DFT results

| Formula | Space group | Method | Remark | Formation energy from the elements [eV per atom] |
|---|---|---|---|---|
| MnIrRhSn | Pmmm | LDA | not the ground state | -0.12 |
| CaPdSiN | P4/nmm | PBEsol | - | -1.04 |
| Ca2PtRh3 | R-3m | HSE06 | - | -0.64 |
| Al5InAs6 | P-31m | r2SCAN | - | -0.24 |
| YPtAs | P-6m2 | vdW-DF2 | - | -1.11 |
| IrPdGe | P-62m | PBEsol | - | -0.27 |
| Pt3Se6S2 | P1 | LAK | doubtful: it includes the strain energy of another functional's geometry | -0.15 |
| Li3PSe3S | Cm | r2SCAN | - | -0.94 |
| In2Bi | P63/mmc | r2SCAN | - | 0.02 |
| TaVCSi | P-3m1 | rMS-RPBEl | - | -0.51 |
| Pd2P | Fm-3m | PBEsol | - | -0.47 |
| YCuSe2 | R-3m | r2SCAN | - | -1.31 |
| Zr2AgIn | Pmm2 | PBEsol | - | -0.20 |
| DyHBr2 | P63/mmc | MACE-MPA-0 (machine-learned potential) | doubtful: it includes the strain energy of another functional's geometry | -1.68 |
| Ca2Cd2ZnTe5 | R3m | PET-OMat-S+D3(BJ) (machine-learned potential) | - | -0.70 |
| Zr3NbZn2 | P4/mmm | r2SCAN | - | -0.18 |
| Ba2LaNbO6 | I4/m | r2SCAN | - | -3.36 |
| Sc2AsSe | P4/mmm | r2SCAN | - | -1.77 |
| KRbAuBr3Cl | Pm | PBEsol | - | -1.22 |
| SrBaCu2As2 | P-3m1 | TM | doubtful: it includes the strain energy of another functional's geometry | -0.78 |
| RbBeBr3 | Cmc21 | PBEsol | - | -1.48 |
| RuRh3 | Pmmm | vdW-DF2 | - | 0.02 |
| BaSr3Mg2Sb3As | Cm | HSE06 | - | -1.09 |
| SnTeS4 | P2/m | r2SCAN+rVV10+SOC | - | -0.27 |
| In3AlSe6 | Cm | r2SCAN+D3(BJ) | - | -0.74 |
| AlB3PNAs2 | Cm | LDA | doubtful: it includes the strain energy of another functional's geometry | -0.01 |
| KNa2Au3P2 | R-3m | SCAN | - | -0.57 |
| MgNa2SiSe4 | I-42m | SCAN | - | -1.02 |
| BeCdSSe | P3m1 | MACE-MPA-0 (machine-learned potential) | - | -0.58 |
| Sr2PtCu3 | R-3m | PBEsol | - | -0.22 |
| LuPd2Ga2 | I4/mmm | MS2 | doubtful: it includes the strain energy of another functional's geometry | -0.75 |
| CaGa2Si2 | P63/mmc | HSE06 | doubtful: it includes the strain energy of another functional's geometry | -0.18 |